Calculated properties

* clean In2O3(111) surface of the bixbyite phase, ligand transfer O* + BBr3 → O-BBr2* + Br*, which hands Br to a top In atom (originally bonded to 5 O), 1.78 nm² supercell: r²SCAN+rVV10 (remark: the ligand ends on another atom) Br-In distance in the product between the atoms that were meant to bond 4.59 Å, length of the new B-O bond in the product 1.33 Å
* gas-phase dissociation SnH2(NMe3) → SnH2 + NMe3: B2GP-PLYP-D3(BJ)//ωB97X-D3(BJ) (remark: not checked against measurements) bond dissociation energy at 0 K 1.11 eV
* an O vacancy holding two H in amorphous In-Ga-Zn oxide (In:Ga:Zn = 4:1:1): HSE06 (remark: a learned potential made the glass; not checked against measurements; the RPA puts such levels lower in energy) standard deviation over sites of the transition level (+2/0) 0.23 eV, standard deviation over sites of the transition level (+2/0, after any downhill hop at each charge) 0.20 eV
* SiClF3(a) → SiClF2(a) + F(a) on NiSi(111)-Ni/Si: rev-vdW-DF2 (remark: this method missed its lab check; the saddle is mainly another motion than the bond's breaking) activation barrier from the adsorbed reactant 0.67 eV, energy of the transition state relative to the gas-phase reactant 0.38 eV
* interstitial fluorine in amorphous indium gallium zinc oxide (In:Ga:Zn = 4:2:3), site of a twofold-coordinated fluoride anion at charge -1, F–In distances of 2.09 and 2.09 Å, Fermi energy at the conduction band edge, with respect to ½F2: r²SCAN (remark: a learned potential made the glass; not checked against measurements; one site in one model; includes a lasting rearrangement of the glass) formation energy (charge -1) -3.99 eV
* H interstitial impurity inside a free-standing octahedral (1T) ZrS2 monolayer: dielectric-dependent range-separated hybrid r²SCAN (remark: depends on the cell's size; the same atoms are lower as another defect; one charge is never the lowest in HSE06 (negative U); such values missed their lab check) transition level above valence band (0/-1) 1.23 eV, transition level below conduction band (0/-1) 1.63 eV, transition level relative to the vacuum level (0/-1) -6.28 eV
* gas-phase reaction BMe2(NH2) → BMe(NH2) + Me: ωB97M(2)//PBE0-D3(BJ) (remark: not checked against measurements) bond dissociation enthalpy at 298 K 439.6 kJ/mol
* am-HfO2 with a surface OH concentration of 6.7 per nm², Hf atom (in C8H25HfN4; bonded to 4 N, and to 2 O of the surface) of reacted Hf(NMe2)4 (turned into C8H25HfN4 (with H from the slab, on Hf and O)), adsorbed at an areal density of 0.84/nm²: PBEsol ΔSCF on r²SCAN+rVV10 geometries (remark: its lab check passed, but had no case like this; one small patch, and a learned potential made the glass; its calibration, in a metal, may not carry over; other products may be lower; less sure for a transition metal in a compound) core-level Hf 4f7/2 binding energy (from the vacuum level of the adsorbate-free surface, calibrated to one measured line) 20.19 eV
* gas-phase reaction AlH2Et → AlH3 + C2H4: r²SCAN-D4//PBE0-D3(BJ) (remark: not checked against measurements) reaction enthalpy at 298 K 127.7 kJ/mol
* gaseous V(SH)4⁻, triplet, anion of: tetrakis(sulfanyl)vanadium: r²SCAN-D4//ωB97X-D3(BJ) (remark: the singlet is spin-contaminated, so the true gap is probably about twice this) electronic energy of the singlet relative to the triplet 0.63 eV
* perovskite SrTiO3:Ca (4 Ca_Sr per 8 f.u.), epitaxial (110) film, in-plane biaxial strain of -2%, single quasirandom supercell in space group Pm, a ≤ b in pseudocubic notation: LDA (remark: the same calculation in r2SCAN+rVV10 missed its lab check; the perovskite cell's tilts and polarity may come from its cation order; for one orientation of the dopants; the cell is polar, so this may be a frozen ferroelectric's response; r2SCAN+rVV10 missed a lab check of how strain shifts anatase's soft mode; omits the quantum motion that keeps real SrTiO3 non-polar) soft-mode frequency along a 61 cm-1, soft-mode frequency along b 61 cm-1, soft-mode frequency along c 123 cm-1, soft-mode share of the ionic permittivity along a 0.13, soft-mode share of the ionic permittivity along b 0.18, soft-mode share of the ionic permittivity along c 0.10
* gas-phase reaction In(OEt)3 + H2O → In(OH)(OEt)2 + EtOH: transition-state theory on PBE0-D3(BJ) (remark: not checked against measurements; the saddle lies below the separated products; the reactants first form a complex; the barrier from the reactants' complex may be much higher; at the collision or kT/h limit) log10 of the rate per molecule in s⁻¹ under 100 Pa of the co-reactant (300 °C) 6.9
* Al2MgO4 spinel (Fd-3m), chlorine interstitial (Cl_i): HSE06 (remark: a lower state may be missing; a further charge may be stable; the carriers may be the host's own; a charge may not be stable; this method missed its lab check) highest stable charge 3 e
* amorphous InGaZnO4 (a-InGaZnO4), O atom (bonded to 2 In and 2 Zn at 2.02 to 2.27 Å), non-defective cell, melt-quench realization 5: r²SCAN (remark: such values missed their lab check; a learned potential made the glass) quadrupole coupling C_Q of ¹⁷O 2.57 MHz, field-gradient asymmetry η 0.37
* O-site N in an o-phase Hf0.5Zr0.5O2 capacitor with W(001) top and bottom electrodes, 1.9 Å from the outermost atomic plane of the electrode at interface 1, coordinated by 2 Hf and 1 W, 7.5×10¹³ cm⁻²: LAK (remark: one site in one model) number of Bader electrons that the electrode gains from the defect -0.23, Bader charge of the N atom -1.67 e
* Si4O5N2 on (001) silicon, Si atom (bonded to 1 O at 1.65 Å and 3 Si at 2.35 to 2.37 Å; 4.1 Å from the defect's centre; 2.3 Å into the Si from the interface) at interstitial H (charge -1; 0.7 Å into the Si from the interface) in a stack: r²SCAN ΔSCF on HSE06 geometries (remark: atoms' shifts narrowly missed their lab check; one small model of the interface; the frozen core made Si's shifts 12% too large in test molecules) core-level Si 2p binding-energy shift (relative to the mean line inside the Si without the defect) 0.28 eV